According to r2SCAN+rVV10, Ga2CuZr (space group P4/nmm) has an E_form of -0.40 eV per atom.
According to PBEsol, Au4RhMg2 (space group I4/mmm) has a N(E) within ~0.2 eV of EF of 0.343 states/eV per atom, a GH of 54.34 GPa, a polycrystalline Young's modulus (Hill) of 142.5 GPa, an elastic modulus C11 of 245.4 GPa, an elastic modulus C12 of 66.53 GPa and an elastic modulus C13 of 93.10 GPa.
At the r²SCAN level, MoLaRa2O6 (space group Fm-3m) shows a lowest zone-center optical phonon frequency (negative if imaginary) of 35.58 cm^-1.
According to TPSS, TaBa2S2Se2 (space group I4/mmm) has a N(E) within ~0.2 eV of EF of 0.502 states/eV per atom.